Relaxed structures from a DFT study of CH3CH(CH2)N adsorbed on Co/Si-terminated CoSi2(110)

They can include metastable forms and reference structures, such as a clean host or a free molecule. Learned potentials proposed many of the starting structures, and made any amorphous part.

A slab (C3Co30H6NSi60), relaxed in rev-vdW-DF2 with the first 54 atoms held:
100
Lattice="11.3475 0 0 -3.7825 10.6985 0 0 0 25" pbc="T T F"
Co 0 0 6
Si 6.935 0.446 6
Si 9.456 1.337 6
Co 5.043 1.783 6
Si 0.63 2.229 6
Si 3.152 3.12 6
Co -1.261 3.566 6
Si 5.674 4.012 6
Si 8.195 4.904 6
Co 3.783 5.349 6
Si -0.63 5.795 6
Si 1.891 6.687 6
Co -2.522 7.132 6
Si 4.413 7.578 6
Si 6.935 8.47 6
Co 2.522 8.915 6
Si -1.891 9.361 6
Si 0.63 10.253 6
Si 1.261 0.446 7.891
Co 8.195 0.892 7.891
Si 3.783 1.337 7.891
Si 6.304 2.229 7.891
Co 1.891 2.675 7.891
Si 8.826 3.12 7.891
Si 0 4.012 7.891
Co 6.935 4.458 7.891
Si 2.522 4.904 7.891
Si 5.043 5.795 7.891
Co 0.63 6.241 7.891
Si 7.565 6.687 7.891
Si -1.261 7.578 7.891
Co 5.674 8.024 7.891
Si 1.261 8.47 7.891
Si 3.782 9.361 7.891
Co -0.63 9.807 7.891
Si 6.304 10.253 7.891
Co 0 0 9.783
Si 6.935 0.446 9.783
Si 9.456 1.337 9.783
Co 5.043 1.783 9.783
Si 0.63 2.229 9.783
Si 3.152 3.12 9.783
Co -1.261 3.566 9.783
Si 5.674 4.012 9.783
Si 8.195 4.904 9.783
Co 3.783 5.349 9.783
Si -0.63 5.795 9.783
Si 1.891 6.687 9.783
Co -2.522 7.132 9.783
Si 4.413 7.578 9.783
Si 6.935 8.47 9.783
Co 2.522 8.915 9.783
Si -1.891 9.361 9.783
Si 0.63 10.253 9.783
Co 1.896 2.692 11.632
Co 5.676 8.007 11.618
Co -0.64 9.853 11.639
Si 1.251 0.478 11.692
Co 8.196 0.894 11.651
Si 3.784 1.347 11.706
Si 6.295 2.208 11.689
Si 8.838 3.123 11.681
Si 0.01 4.01 11.672
Co 6.935 4.439 11.656
Si 2.525 4.914 11.693
Si 5.04 5.78 11.694
Co 0.602 6.267 11.715
Si 7.566 6.684 11.695
Si -1.298 7.585 11.711
Si 1.274 8.497 11.697
Si 3.803 9.361 11.659
Si 6.304 10.237 11.674
Co 11.307 0 13.527
Si 9.48 1.382 13.507
Si 0.626 2.231 13.542
Si 3.15 3.095 13.534
Co -1.239 3.605 13.533
Si 5.667 3.967 13.523
Si 8.216 4.883 13.515
Si 1.984 6.707 13.466
Co 2.641 8.912 13.532
Si -1.933 9.349 13.481
Si 6.945 0.441 13.556
Co 5.056 1.748 13.559
Co 3.808 5.327 13.568
Si -0.637 5.853 13.63
Co 8.717 7.135 13.595
Si 4.484 7.551 13.556
Si 6.883 8.475 13.563
Si 0.648 10.114 13.588
N -0.574 9.334 14.609
C -1.072 6.956 15.218
H -2.219 7.138 15.319
C -0.395 8.293 15.629
H 0.691 8.106 15.731
H -0.97 6.217 16.034
H -2.032 8.955 16.901
C -0.948 8.77 16.976
H -0.462 9.71 17.27
H -0.773 8.021 17.763

A slab (C3Co30H6NSi60), relaxed in rev-vdW-DF2 with the first 54 atoms held:
100
Lattice="11.3475 0 0 -3.7825 10.6985 0 0 0 25" pbc="T T F"
Co 0 0 6
Si 6.935 0.446 6
Si 9.456 1.337 6
Co 5.043 1.783 6
Si 0.63 2.229 6
Si 3.152 3.12 6
Co -1.261 3.566 6
Si 5.674 4.012 6
Si 8.195 4.904 6
Co 3.783 5.349 6
Si -0.63 5.795 6
Si 1.891 6.687 6
Co -2.522 7.132 6
Si 4.413 7.578 6
Si 6.935 8.47 6
Co 2.522 8.915 6
Si -1.891 9.361 6
Si 0.63 10.253 6
Si 1.261 0.446 7.891
Co 8.195 0.892 7.891
Si 3.783 1.337 7.891
Si 6.304 2.229 7.891
Co 1.891 2.675 7.891
Si 8.826 3.12 7.891
Si 0 4.012 7.891
Co 6.935 4.458 7.891
Si 2.522 4.904 7.891
Si 5.043 5.795 7.891
Co 0.63 6.241 7.891
Si 7.565 6.687 7.891
Si -1.261 7.578 7.891
Co 5.674 8.024 7.891
Si 1.261 8.47 7.891
Si 3.782 9.361 7.891
Co -0.63 9.807 7.891
Si 6.304 10.253 7.891
Co 0 0 9.783
Si 6.935 0.446 9.783
Si 9.456 1.337 9.783
Co 5.043 1.783 9.783
Si 0.63 2.229 9.783
Si 3.152 3.12 9.783
Co -1.261 3.566 9.783
Si 5.674 4.012 9.783
Si 8.195 4.904 9.783
Co 3.783 5.349 9.783
Si -0.63 5.795 9.783
Si 1.891 6.687 9.783
Co -2.522 7.132 9.783
Si 4.413 7.578 9.783
Si 6.935 8.47 9.783
Co 2.522 8.915 9.783
Si -1.891 9.361 9.783
Si 0.63 10.253 9.783
Co 8.219 0.883 11.641
Co 1.875 2.684 11.642
Co 6.933 4.445 11.637
Co 5.673 8.015 11.628
Co -0.646 9.847 11.641
Si 1.255 0.448 11.71
Si 3.772 1.368 11.691
Si 6.318 2.211 11.67
Si 8.834 3.115 11.688
Si -0.011 4.008 11.688
Si 2.517 4.898 11.673
Si 5.025 5.796 11.688
Co 0.635 6.275 11.716
Si 7.547 6.676 11.659
Si -1.288 7.601 11.695
Si 1.291 8.489 11.716
Si 3.783 9.361 11.698
Si 6.329 10.225 11.7
Si -0.728 5.741 13.432
Si 9.489 1.292 13.524
Co 5.081 1.812 13.526
Si 0.629 2.191 13.53
Si 3.164 3.132 13.54
Si 5.625 4.037 13.504
Co 3.732 5.381 13.54
Co 8.73 7.067 13.527
Si 4.454 7.568 13.55
Si 0.674 10.276 13.468
Si 6.966 0.477 13.558
Co 10.075 3.527 13.569
Si 8.159 4.844 13.559
Si 6.873 8.427 13.6
Co 2.607 8.978 13.594
Si -1.799 9.255 13.598
Co 7.583 10.633 13.565
Si 1.835 6.734 13.659
N -0.363 9.439 14.627
C 1.509 7.887 15.255
H 2.361 8.682 15.308
H -1.271 7.037 15.747
C 0.219 8.641 15.714
H 1.88 7.247 16.079
C -0.808 7.772 16.428
H 0.589 9.366 16.471
H -1.611 8.399 16.843
H -0.337 7.218 17.253

A slab (C3Co30H6NSi60), relaxed in rev-vdW-DF2 with the first 54 atoms held:
100
Lattice="11.3475 0 0 -3.7825 10.6985 0 0 0 25" pbc="T T F"
Co 0 0 6
Si 6.935 0.446 6
Si 9.456 1.337 6
Co 5.043 1.783 6
Si 0.63 2.229 6
Si 3.152 3.12 6
Co -1.261 3.566 6
Si 5.674 4.012 6
Si 8.195 4.904 6
Co 3.783 5.349 6
Si -0.63 5.795 6
Si 1.891 6.687 6
Co -2.522 7.132 6
Si 4.413 7.578 6
Si 6.935 8.47 6
Co 2.522 8.915 6
Si -1.891 9.361 6
Si 0.63 10.253 6
Si 1.261 0.446 7.891
Co 8.195 0.892 7.891
Si 3.783 1.337 7.891
Si 6.304 2.229 7.891
Co 1.891 2.675 7.891
Si 8.826 3.12 7.891
Si 0 4.012 7.891
Co 6.935 4.458 7.891
Si 2.522 4.904 7.891
Si 5.043 5.795 7.891
Co 0.63 6.241 7.891
Si 7.565 6.687 7.891
Si -1.261 7.578 7.891
Co 5.674 8.024 7.891
Si 1.261 8.47 7.891
Si 3.782 9.361 7.891
Co -0.63 9.807 7.891
Si 6.304 10.253 7.891
Co 0 0 9.783
Si 6.935 0.446 9.783
Si 9.456 1.337 9.783
Co 5.043 1.783 9.783
Si 0.63 2.229 9.783
Si 3.152 3.12 9.783
Co -1.261 3.566 9.783
Si 5.674 4.012 9.783
Si 8.195 4.904 9.783
Co 3.783 5.349 9.783
Si -0.63 5.795 9.783
Si 1.891 6.687 9.783
Co -2.522 7.132 9.783
Si 4.413 7.578 9.783
Si 6.935 8.47 9.783
Co 2.522 8.915 9.783
Si -1.891 9.361 9.783
Si 0.63 10.253 9.783
Co 8.202 0.871 11.632
Co 6.947 4.437 11.645
Co 0.594 6.262 11.639
Co 5.681 8.007 11.62
Co -0.623 9.807 11.642
Si 1.255 0.434 11.696
Si 3.793 1.34 11.686
Si 6.311 2.224 11.711
Co 1.901 2.672 11.652
Si 8.831 3.096 11.693
Si 0.012 4.021 11.662
Si 2.5 4.915 11.668
Si 5.035 5.782 11.711
Si 7.586 6.688 11.739
Si -1.312 7.582 11.741
Si 1.276 8.477 11.696
Si 3.779 9.346 11.701
Si 6.32 10.247 11.692
Si 6.96 0.456 13.541
Si 9.475 1.337 13.53
Co 5.027 1.757 13.548
Si 0.627 2.191 13.523
Co -1.203 3.574 13.503
Si 8.237 4.918 13.525
Co 3.699 5.364 13.536
Si 1.842 6.706 13.537
Si 4.421 7.58 13.538
Si 6.864 8.468 13.517
Si -1.855 9.361 13.53
Si 0.635 10.236 13.533
Si 3.177 3.128 13.56
Si 5.658 4.063 13.593
Si -0.633 5.814 13.565
Co 2.527 8.914 13.574
Co 7.573 10.658 13.573
Co 8.767 7.166 13.738
N 6.93 4.63 14.669
H 6.066 6.312 15.599
C 8.223 6.449 15.611
C 6.93 5.634 15.755
H 9.068 5.877 16.033
H 8.161 7.399 16.164
C 6.794 4.964 17.121
H 5.853 4.397 17.184
H 7.629 4.266 17.286
H 6.799 5.718 17.922

A slab (C3Co30H6NSi60), relaxed in rev-vdW-DF2 with the first 54 atoms held:
100
Lattice="11.3475 0 0 -3.7825 10.6985 0 0 0 25" pbc="T T F"
Co 0 0 6
Si 6.935 0.446 6
Si 9.456 1.337 6
Co 5.043 1.783 6
Si 0.63 2.229 6
Si 3.152 3.12 6
Co -1.261 3.566 6
Si 5.674 4.012 6
Si 8.195 4.904 6
Co 3.783 5.349 6
Si -0.63 5.795 6
Si 1.891 6.687 6
Co -2.522 7.132 6
Si 4.413 7.578 6
Si 6.935 8.47 6
Co 2.522 8.915 6
Si -1.891 9.361 6
Si 0.63 10.253 6
Si 1.261 0.446 7.891
Co 8.195 0.892 7.891
Si 3.783 1.337 7.891
Si 6.304 2.229 7.891
Co 1.891 2.675 7.891
Si 8.826 3.12 7.891
Si 0 4.012 7.891
Co 6.935 4.458 7.891
Si 2.522 4.904 7.891
Si 5.043 5.795 7.891
Co 0.63 6.241 7.891
Si 7.565 6.687 7.891
Si -1.261 7.578 7.891
Co 5.674 8.024 7.891
Si 1.261 8.47 7.891
Si 3.782 9.361 7.891
Co -0.63 9.807 7.891
Si 6.304 10.253 7.891
Co 0 0 9.783
Si 6.935 0.446 9.783
Si 9.456 1.337 9.783
Co 5.043 1.783 9.783
Si 0.63 2.229 9.783
Si 3.152 3.12 9.783
Co -1.261 3.566 9.783
Si 5.674 4.012 9.783
Si 8.195 4.904 9.783
Co 3.783 5.349 9.783
Si -0.63 5.795 9.783
Si 1.891 6.687 9.783
Co -2.522 7.132 9.783
Si 4.413 7.578 9.783
Si 6.935 8.47 9.783
Co 2.522 8.915 9.783
Si -1.891 9.361 9.783
Si 0.63 10.253 9.783
Si 8.738 3.048 11.527
Co 6.948 4.447 11.649
Co 5.683 8.043 11.608
Co -0.618 9.826 11.632
Si 1.271 0.457 11.699
Co 8.17 0.838 11.656
Si 3.781 1.342 11.686
Si 6.285 2.216 11.689
Si -0.056 4.01 11.711
Si 2.506 4.944 11.684
Si 5.064 5.814 11.667
Co 0.592 6.268 11.657
Si 7.561 6.691 11.689
Si -1.285 7.62 11.719
Si 1.256 8.457 11.703
Si 3.76 9.305 11.711
Si 6.318 10.266 11.689
Co 1.858 2.696 11.769
Si 3.324 3.219 13.396
Co 9.714 3.554 13.383
Co 0.011 0.042 13.537
Si 6.913 0.347 13.536
Co 3.847 5.442 13.531
Si -0.78 5.713 13.458
Si 0.666 10.213 13.545
Si 9.447 1.301 13.581
Co 5.072 1.767 13.55
Si 5.713 4.033 13.593
Co 8.75 7.197 13.552
Si 4.561 7.64 13.597
Si 6.883 8.53 13.555
Co 2.527 8.768 13.58
Si -1.893 9.403 13.55
Si 0.425 2.41 13.672
Si 8.023 5.045 13.715
Si 1.777 6.465 13.658
N 0.543 5.637 14.617
C 0.859 3.196 15.408
H 1.93 2.987 15.598
C 0.565 4.699 15.758
H 0.308 2.574 16.137
H -0.458 4.723 16.176
H 2.571 5.2 16.428
C 1.542 5.19 16.825
H 1.283 6.209 17.146
H 1.524 4.526 17.701

A slab (C3Co30H6NSi60), relaxed in rev-vdW-DF2 with the first 54 atoms held:
100
Lattice="11.3475 0 0 -3.7825 10.6985 0 0 0 25" pbc="T T F"
Co 0 0 6
Si 6.935 0.446 6
Si 9.456 1.337 6
Co 5.043 1.783 6
Si 0.63 2.229 6
Si 3.152 3.12 6
Co -1.261 3.566 6
Si 5.674 4.012 6
Si 8.195 4.904 6
Co 3.783 5.349 6
Si -0.63 5.795 6
Si 1.891 6.687 6
Co -2.522 7.132 6
Si 4.413 7.578 6
Si 6.935 8.47 6
Co 2.522 8.915 6
Si -1.891 9.361 6
Si 0.63 10.253 6
Si 1.261 0.446 7.891
Co 8.195 0.892 7.891
Si 3.783 1.337 7.891
Si 6.304 2.229 7.891
Co 1.891 2.675 7.891
Si 8.826 3.12 7.891
Si 0 4.012 7.891
Co 6.935 4.458 7.891
Si 2.522 4.904 7.891
Si 5.043 5.795 7.891
Co 0.63 6.241 7.891
Si 7.565 6.687 7.891
Si -1.261 7.578 7.891
Co 5.674 8.024 7.891
Si 1.261 8.47 7.891
Si 3.782 9.361 7.891
Co -0.63 9.807 7.891
Si 6.304 10.253 7.891
Co 0 0 9.783
Si 6.935 0.446 9.783
Si 9.456 1.337 9.783
Co 5.043 1.783 9.783
Si 0.63 2.229 9.783
Si 3.152 3.12 9.783
Co -1.261 3.566 9.783
Si 5.674 4.012 9.783
Si 8.195 4.904 9.783
Co 3.783 5.349 9.783
Si -0.63 5.795 9.783
Si 1.891 6.687 9.783
Co -2.522 7.132 9.783
Si 4.413 7.578 9.783
Si 6.935 8.47 9.783
Co 2.522 8.915 9.783
Si -1.891 9.361 9.783
Si 0.63 10.253 9.783
Si 3.722 1.349 11.615
Co 1.846 2.71 11.626
Co 0.599 6.233 11.592
Co 5.687 8.007 11.599
Co -0.601 9.812 11.621
Si 1.286 0.452 11.656
Si 6.287 2.195 11.732
Si 8.822 3.113 11.687
Co 6.92 4.439 11.717
Si 2.494 4.933 11.684
Si 5.014 5.815 11.696
Si 7.575 6.707 11.682
Si -1.276 7.586 11.698
Si 1.257 8.44 11.681
Si 3.788 9.332 11.723
Si 6.333 10.205 11.654
Co 8.199 0.866 11.763
Si -0.075 4.02 11.758
Si 9.588 1.254 13.5
Co 4.853 1.776 13.463
Si 5.449 4.014 13.465
Si 8.189 5.028 13.48
Si -0.636 5.811 13.547
Si 6.927 8.482 13.542
Co 2.536 8.676 13.539
Co -3.695 10.676 13.504
Si 6.798 0.343 13.617
Si 0.657 2.228 13.551
Si 3.039 3.23 13.597
Co 3.678 5.517 13.567
Co -2.527 7.179 13.572
Si 4.597 7.655 13.597
Si -1.775 9.385 13.562
Si 0.668 10.142 13.6
Co 9.954 3.625 13.704
Si 1.626 6.568 13.656
N 9.132 2.317 14.772
H 7.156 2.93 15.113
C 7.33 0.796 15.423
C 7.909 2.217 15.541
H 8.076 0.067 15.788
H 6.428 0.683 16.049
C 8.147 2.646 16.991
H 8.559 3.666 17.019
H 8.865 1.967 17.475
H 7.203 2.63 17.556
